{"formula": "orthorhombic antipolar polymorph of HfO2 with Pbca symmetry", "case": "film constrained in plane to the (011) net of the polar phase, biaxially strained by -1%, in its own energetically favored orientation", "xc": "LDA", "remark": "not checked against measurements", "shortest pseudocubic lattice parameter [Å]": 4.953, "intermediate pseudocubic lattice constant [Å]": 4.998, "length of the longest pseudocubic cell edge [Å]": 5.131}
{"formula": "ring scission on Ru(0001) (*cyclo[BBB] → *BBB)", "xc": "non-spin-polarized r2SCAN+rVV10//rev-vdW-DF2 in VASP", "remark": "the same calculation in rev-vdW-DF2 missed its lab check; these minima needn't be the lowest", "forward energy barrier measured from the nearest reactant-side minimum along the reaction path [eV]": 0.130, "reverse activation energy relative to the adjacent product-side local minimum [eV]": 0.670}
{"formula": "layered hexagonal (held flat) AlN with B on 4.17% of the cation sites", "case": "stress-free, one quasi-random Al46B2N48 cell", "xc": "r2SCAN+rVV10", "remark": "the same calculation in HSE06 missed its lab check", "calculated band gap E_g (counting any defect levels) [eV]": 3.72}
{"formula": "polar orthorhombic (Pca21) ZrO2 with Ce on 6.25% of the cation sites", "case": "(111) film at -3% biaxial strain, one quasi-random Zr30Ce2O64 cell, single domain, axis 1 the long one and 3 along the polarization as counted from fluorite", "xc": "LDA", "remark": "not checked against measurements", "e33 piezoelectric coefficient [C m⁻²]": -3.39, "e31 piezoelectric coefficient [C m⁻²]": -0.75, "e32 piezoelectric coefficient [C m⁻²]": -2.34, "e15 piezoelectric coefficient [C m⁻²]": 0.01, "e24 piezoelectric coefficient [C m⁻²]": 0.96}
{"formula": "methyl-terminated amorphous SiO2 with residual OH (2.8 Si-CH3 and 1.4 OH per nm²), a model of SiOCH", "case": "reaction Ru(tmm)(CO)3 → Ru(tmm)(CO)2* + CO (Ru(tmm)(CO)3 = tricarbonyl(trimethylenemethane)ruthenium) at a full inhibitor layer of pivalic acid (bound by tBuCOOH + OH* → C5H9O2* + H2O; 0.7 per nm²), 10 Pa gas pressure, 1.45 nm² cell", "xc": "transition-state theory on ωB97M-V//r2SCAN+rVV10", "remark": "not checked against measurements; a spectator ligand has slipped on or left its metal; from a constrained structure, not a true saddle; one patch of a glass that a learned potential made; the constraint may raise the top; the slab may have a lower form; the true top may be higher; with estimated vibrations", "log10 of the rate constant from the adsorbed state in s⁻¹ at 250 °C": -6.7}
{"formula": "YAl3N4", "sg": "Cm", "case": "Ti on Y's site, an ordered alloy, with the pure elements as reservoirs", "xc": "rev-vdW-DF2 with HSE06 band edges", "remark": "not checked against measurements", "defect formation energy E^f for a mid-gap Fermi level [eV]": -1.83, "defect charge state q (E_F at midgap) [e]": 1}
{"formula": "hexagonal Ti", "sg": "P63/mmc", "case": "close-packed step edges (alternating A/B) on the (0001) face, non-reconstructed (01-14) vicinal with single-height steps separating terraces of width 5.0 Å, per-step average over the alternating pair", "xc": "PBEsol", "drop in ledge energy per repeat length on geometry optimization [meV]": 5, "number of extra broken bonds per step period relative to the terraces (3.41 Å cutoff)": 2, "translational period parallel to the ledge [Å]": 2.90, "ledge height [Å]": 2.30}
{"formula": "unsupported (100) thin film of β-phase (C2/m) Ga2O3 with a thickness of 6 cation layers", "case": "12.2 × 3.0 × 5.8 Å cell setting, 2×1 lateral supercell, uptake of 2 H2O per 35 Å² of each surface", "xc": "r2SCAN+rVV10", "remark": "not checked against measurements; sensitive to the arrangement of H", "mean bond distance from O to its 3 nearest-neighbor cations at the surface where the vacuum level is lower [Å]": 1.96, "average Bader charge Q_B of oxygen with 3 neighbouring cations at the face where the vacuum level is lower [e]": -1.30, "average bond length of H2O bonded to 1 cation on the surface with the lower vacuum level [Å]": 2.22, "avg. Bader charge of 1-fold cation-coordinated H2O on the slab face with lower E_vac [e]": 0.03}
{"formula": "gaseous CF3C(O)C(CF3)2", "xc": "ωB97M-V//ωB97X-D3(BJ)", "remark": "not checked against measurements", "adiabatic ionisation potential (AIP) for forming the cation as weakly bound fragments [eV]": 7.71}
{"formula": "a-In–Ga–Zn–O with cation ratio In:Ga:Zn = 4:2:3", "case": "In atom (bonded to 6 O; 2.78 Å from the defect) at interstitial H (charge -1; as a hydroxyl; nearest metals In at 2.6 Å, In at 2.8 Å, Zn at 2.8 Å, In at 2.9 Å and Zn at 3.0 Å)", "xc": "LAK on r2SCAN geometries", "remark": "such values missed their lab check, which had only other elements; a learned potential made the glass; it may ionize in a larger cell; metals trap two of the electrons, and in HSE06 such forms are almost never as stable as charge +1", "¹¹⁵In nuclear quadrupole coupling constant (C_Q) [MHz]": -178}
{"formula": "two-atom system of uncharged F and Pb in free space", "case": "lead projectile, fluorine target at rest, energies in the laboratory system, classical scattering by the repulsive branch of the lowest state identified", "xc": "scalar-relativistic r2SCAN", "remark": "not checked against measurements", "S_n(E = 1191 eV) [eV Å²]": 644, "S_n(E = 3572 eV) [eV Å²]": 1180, "S_n(E = 11906 eV) [eV Å²]": 2010, "S_n(E = 35719 eV) [eV Å²]": 2940}
{"formula": "H elimination from adsorbed cyclo[C(CH2CH3)CH2CH2CH2CH2] to adsorbed cyclo[C(CH2CH3)CH2CH2CH2CH] plus adsorbed H on the Al-terminated RuAl(100) surface", "xc": "r2SCAN+rVV10//rev-vdW-DF2", "remark": "the same calculation in rev-vdW-DF2 missed its lab check", "intrinsic activation energy of the surface step, from the adsorbed reactant [eV]": 1.20}